r2SCAN run on Mg2Cd4S3Se3 in P3m1 finished: unit cell dimension a = 4.206 Å, c lattice constant = 20.55 Å, mass per unit volume = 4.385 g cm⁻³, mean nearest-neighbour distance = 2.544 Å, shortest S–neighbor distance in the first coordination shell = 2.441 Å, longest S bond length in the first coordination shell = 2.562 Å